Simulation summary

Ta2Se (P4/nmm, No. 129), point defect P_Se, 1/8 substitution / r2SCAN+D3(BJ) / lattice constant a: 3.359 Å / lattice constant c: 9.798 Å / mean distance from the doped site to its 5 nearest neighbours: 2.566 Å / change in volume per atom: -1.706 %
A15 Mo3Sn, point defect Ta_Mo, 1/24 substitution / DFT-r2SCAN / lattice constant a: 5.100 Å / mean distance from the doped site to its 14 nearest neighbours: 2.970 Å / change in volume per atom: 0.416 %